DFT results

Calculations on a neutral Sb-site vacancy in AuCdSb (space group F-43m) (supercell of 24 atoms) with DFT-LDA yield a near-Fermi-level density of states (DOS, window half-width ≈ 0.4 eV) of 0.339 states/eV per atom.

Calculations on ordered Cd0.8Hg0.2Te (space group R3m) with DFT (PBEsol) yield an atomic volume of 34.3 Å³/atom.